First-principles data

[ωB97M-V/SMD//B3LYP-D4] aqueous-phase silicon–oxygen bond scission by F⁻ in silicon oxynitride modeled as the SiF3-OSi(NH2)3 cluster, associative attack at 1 molar etchant, with 3 more water molecules included explicitly (remark: this method missed its lab check): ΔG(TS4) vs. separated reactants (Si–O cleavage, 25 °C) = 16.5 kJ mol⁻¹, G_rel of the product complex (25 °C, reference: infinitely separated reactants) = -17.2 kJ mol⁻¹